At the r²SCAN+rVV10 level, tetragonal Cs₂TlSbI₆ (I4/m) shows an electron density-of-states effective mass of 0.48 m_0, an effective electron mass m_n* in the direction of lowest mass of 0.07 m_0, a maximum directional electron effective mass of 1.35 m_0, an energy separation to the next conduction band at the CBM of 0.30 eV, a density of states effective mass of holes m_dh of 0.15 m_0 and an effective hole mass m_h* along the direction of smallest mass of 0.13 m_0.